DFT results

formula, symmetry, functional, remark, net magnetic moment μ [μB/atom]
Sn2Se3S, Pmmn, r²SCAN+rVV10, -, 0.00
Be₆CsP₁₅Si₉, "C2/m, #12", r²SCAN+rVV10, -, 0.00
AlCu₃O₆Sc₂, "P6₃/mcm, #193", r2SCAN meta-GGA, -, 0.00
PbMnF8, C2/m, r²SCAN+rVV10, -, 0.00
Al₁₅C₃₂HfLu₂₀Pa₃Zr, "P1, #1", r2SCAN meta-GGA, -, 0.00
BaGd7Sc8O15F, Cm, r2SCAN meta-GGA, the magnetic order is undecided, 0.22
C₄Nb₃Ta₅, "P2₁/m, #11", r2SCAN meta-GGA, -, 0.00
calcium silicofluoride (CaSiF₆), "P4/nmm, #129", r2SCAN meta-GGA, -, 0.00
Cu₃ILa₄Si₃, "P-6m2, #187", r2SCAN meta-GGA, the magnetic order is undecided, 0.11
Na2MgTi(PO4)2(SO4), Cc, r²SCAN+rVV10, -, 0.00
Li₄MgO₃, "R-3m, #166", r2SCAN meta-GGA, -, 0.00
B₂RbTa₈Te₈, "P4/m, #83", r2SCAN meta-GGA, -, 0.00